First-principles data

| Compound | Space group | System | Method | Remark | Result |
|---|---|---|---|---|---|
| SnSi2Ge3 | Imm2 | -1.2% biaxial strain in the (001) plane | GFN1-xTB (tight binding) | - | strain energy Es 2.312 meV/atom; average in-plane normal stress (+ tensile, − compressive) -1.274 GPa |
| HfSe4Sn | C2/m, monoclinic | (100) plane strained biaxially by +2.4% | PBE+D3(BJ) | - | strain energy Es 10.38 meV/atom; average in-plane normal stress (+ tensile, − compressive) 2.707 GPa |
| Al2LaO6Y | R32, rhombohedral | uniaxial [0001] strain of +1% | GGA-PBE | - | strain energy Es 1.048 meV/atom; uniaxial tensile stress (negative in compression) 3.192 GPa |
| Al2B3GaN6 | Cm, monoclinic | uniaxial [100] strain of +1.5% | SevenNet-0+D3(BJ) (machine-learned potential) | - | strain energy Es 2.030 meV/atom; uniaxial tensile stress (negative in compression) 5.166 GPa |
| KLaO6Ru2 | P4/mmm, tetragonal | uniaxial [001] strain of -2.4% | SevenNet-0 (machine-learned potential) | - | strain energy Es 4.059 meV/atom; uniaxial tensile stress (negative in compression) -4.315 GPa |
| SrZrO3 | Cmcm | -2.25% biaxial strain in the (001) plane, other dimensions held | GGA-PBEsol | doubtful | strain energy Es 17.16 meV/atom |
| AsGaInP | R3m, rhombohedral | (0001) plane strained biaxially by +2.4%, remaining dimensions unchanged | PET-MAD-S 1.6 (machine-learned potential) | - | strain energy Es 12.34 meV/atom; average in-plane normal stress (+ tensile, − compressive) 3.220 GPa |
| GaSe | - | 2D form, -1.5% in-plane uniaxial strain perpendicular to the shortest lattice vector | MACE-MPA-0 (machine-learned potential) | - | strain energy Es 1.433 meV/atom; in-plane uniaxial stress (+ tensile, − compressive) -0.973 N/m |
| κ-Al2O3 | - | +1.5% shear deformation between [001] and [010] | rigid-ion Morse (force field) | - | strain energy Es 0.654 meV/atom; shearing stress 1.602 GPa |
| C5Nb2Ta2W | R-3m, rhombohedral | (0001) plane strained biaxially by +2% | r²SCAN | - | strain energy Es 15.96 meV/atom; average in-plane normal stress (+ tensile, − compressive) 11.64 GPa |
| BaO9Ru3Sr2 | P4/mmm, tetragonal | (100) plane strained biaxially by +0.5% | MACE-MPA-0 (machine-learned potential) | - | strain energy Es 0.406 meV/atom; average in-plane normal stress (+ tensile, − compressive) 1.010 GPa |
| Zn2SnGeO6 | R3 | -1.5% uniaxial strain along [0001] | MACE-MPA-0+D3(BJ) (machine-learned potential) | - | strain energy Es 1.562 meV/atom; uniaxial tensile stress (negative in compression) -3.114 GPa |
| cubic GaN | - | uniaxial [111] strain of +3% | Tersoff (force field) | - | strain energy Es 10.04 meV/atom; uniaxial tensile stress (negative in compression) 9.477 GPa |
| PtSe2 | - | 2D form, biaxially strained in plane by +2.4% | r²SCAN | - | strain energy Es 13.89 meV/atom; avg. in-plane σ2D (tension > 0) 2.305 N/m |
| FeCoNi | P3m1 | +3.6% shear strain between [0001] and [1-100] | PET-OMat-S (machine-learned potential) | - | strain energy Es 1.518 meV/atom; shearing stress 1.161 GPa |
| Br3Cl3Cs2Pb2 | R-3m, rhombohedral | (0001) plane strained biaxially by +1% | GGA-PBEsol | - | strain energy Es 0.433 meV/atom; average in-plane normal stress (+ tensile, − compressive) 0.220 GPa |